compound	method	remark	result
amorphous 69.1HfO2-27.8SiO2-3.1Al2O3 (mol%)	r²SCAN with HSE06's shift	a learned potential made the glass	calculated Tauc gap 5.68 eV; refractive index n at λ = 633 nm 1.929
amorphous 44.2SiO2-39.5CaO-16.3Al2O3 (mol%)	r²SCAN with HSE06's shift	a learned potential made the glass	calculated Tauc gap 6.09 eV; refractive index n at λ = 633 nm 1.652
amorphous 35.1Ta2O5-64.9ZrO2 (mol%)	r²SCAN with HSE06's shift	a learned potential made the glass	calculated Tauc gap 4.78 eV; refractive index n at λ = 633 nm 2.157
amorphous 45.5La2O3-50.7HfO2-3.7Ta2O5 (mol%)	r²SCAN with HSE06's shift	a learned potential made the glass	calculated Tauc gap 5.19 eV; refractive index n at λ = 633 nm 2.094
amorphous 35.1In2O3-35.1SiO2-16.2SnO2-13.5ZnO (mol%)	r²SCAN with HSE06's shift	a learned potential made the glass	calculated Tauc gap 2.81 eV; refractive index n at λ = 633 nm 1.916
amorphous Zr0.54Hf0.38Ba0.08O0.768N0.768	r²SCAN with HSE06's shift	a learned potential made the glass	calculated Tauc gap 3.08 eV; refractive index n at λ = 633 nm 2.520
amorphous Sb22Ge10Sn10Se58	r²SCAN with HSE06's shift	a learned potential made the glass; this method failed a lab check: Tauc gap, between like materials	calculated Tauc gap 1.29 eV
amorphous B39K30Si22Al9 oxide	r²SCAN with HSE06's shift	a learned potential made the glass	calculated Tauc gap 6.57 eV; refractive index n at λ = 633 nm 1.470
amorphous Sb24As10Te58Se8	r²SCAN with HSE06's shift	a learned potential made the glass; this method failed a lab check: Tauc gap, between like materials	calculated Tauc gap 0.614 eV
amorphous 69.1SiO2-21.2Li2O-9.7ZnO (mol%)	r²SCAN with HSE06's shift	a learned potential made the glass	calculated Tauc gap 5.75 eV; refractive index n at λ = 633 nm 1.557
amorphous Ga27Ge18Se55	r²SCAN with HSE06's shift	a learned potential made the glass; this method failed a lab check: Tauc gap, between like materials	calculated Tauc gap 1.43 eV
amorphous Y90Si10 oxide	r²SCAN with HSE06's shift	a learned potential made the glass	calculated Tauc gap 5.48 eV; refractive index n at λ = 633 nm 1.949
amorphous 63ZrO2-19.2La2O3-17.8Al2O3 (mol%)	r²SCAN with HSE06's shift	a learned potential made the glass	calculated Tauc gap 5.33 eV; refractive index n at λ = 633 nm 2.023
amorphous 56.2SiO2-25Al2O3-18.7TiO2 (mol%)	r²SCAN with HSE06's shift	a learned potential made the glass	calculated Tauc gap 4.60 eV; refractive index n at λ = 633 nm 1.635
amorphous Si27Ge25Se30Te18	r²SCAN with HSE06's shift	a learned potential made the glass; this method failed a lab check: Tauc gap, between like materials	calculated Tauc gap 1.08 eV
amorphous 38.9Ta2O5-61.1ZrO2 (mol%)	r²SCAN with HSE06's shift	a learned potential made the glass	calculated Tauc gap 4.70 eV; refractive index n at λ = 633 nm 2.189
amorphous Ta63Ti37 oxide	r²SCAN with HSE06's shift	a learned potential made the glass	calculated Tauc gap 4.22 eV; refractive index n at λ = 633 nm 2.214
amorphous 54.8HfO2-19Al2O3-26.2SiO2 (mol%)	r²SCAN with HSE06's shift	a learned potential made the glass	calculated Tauc gap 5.81 eV; refractive index n at λ = 633 nm 1.849
amorphous 29Al2O3-36.1SiO2-34.8SrO (mol%)	r²SCAN with HSE06's shift	a learned potential made the glass	calculated Tauc gap 5.70 eV; refractive index n at λ = 633 nm 1.622
amorphous Sb30Ge12Te58	r²SCAN with HSE06's shift	a learned potential made the glass; this method failed a lab check: Tauc gap, between like materials	calculated Tauc gap 0.641 eV
amorphous Sn12Sb10Te52S26	r²SCAN with HSE06's shift	a learned potential made the glass; this method failed a lab check: Tauc gap, between like materials	calculated Tauc gap 0.358 eV
amorphous 59.2SiO2-18.3Na2O-22.5TiO2 (mol%)	r²SCAN with HSE06's shift	a learned potential made the glass	calculated Tauc gap 4.66 eV; refractive index n at λ = 633 nm 1.628
amorphous As40Te31Se29	r²SCAN with HSE06's shift	a learned potential made the glass; this method failed a lab check: Tauc gap, between like materials	calculated Tauc gap 0.992 eV
amorphous Ge43As27Te16Se14	r²SCAN with HSE06's shift	a learned potential made the glass; this method failed a lab check: Tauc gap, between like materials	calculated Tauc gap 0.526 eV
amorphous 95.3TiO2-4.7Nb2O5 (mol%)	r²SCAN with HSE06's shift	a learned potential made the glass	calculated Tauc gap 3.99 eV; refractive index n at λ = 633 nm 2.420
amorphous Zr47Ti31Hf11Y11 oxide	r²SCAN with HSE06's shift	a learned potential made the glass	calculated Tauc gap 4.39 eV; refractive index n at λ = 633 nm 2.195
amorphous Si36Al32Ti25P7 oxide	r²SCAN with HSE06's shift	a learned potential made the glass	calculated Tauc gap 4.36 eV; refractive index n at λ = 633 nm 1.729
amorphous Si0.56Ca0.44O1.174N0.258	r²SCAN with HSE06's shift	a learned potential made the glass	calculated Tauc gap 5.75 eV; refractive index n at λ = 633 nm 1.712
amorphous Si0.66Al0.34O1.073N0.505	r²SCAN with HSE06's shift	a learned potential made the glass	calculated Tauc gap 5.43 eV; refractive index n at λ = 633 nm 1.720
amorphous 69.5Ta2O5-30.5TeO2 (mol%)	r²SCAN with HSE06's shift	a learned potential made the glass	calculated Tauc gap 4.30 eV; refractive index n at λ = 633 nm 2.131
amorphous 65HfO2-35SiO2 (mol%)	r²SCAN with HSE06's shift	a learned potential made the glass	calculated Tauc gap 5.75 eV; refractive index n at λ = 633 nm 1.873
amorphous Hf53Ta36Al11 oxide	r²SCAN with HSE06's shift	a learned potential made the glass	calculated Tauc gap 4.87 eV; refractive index n at λ = 633 nm 2.055